We ran DD-r2SCAN on an interstitial Mo atom in monoclinic HfO2 (total magnetic moment 1 μB for q = -1 and 0 μB for q = -2) (remark: such values missed their lab check) and found that its E_opt (vertical), electron photoionization to the conduction band from charge -2 is 1.64 eV.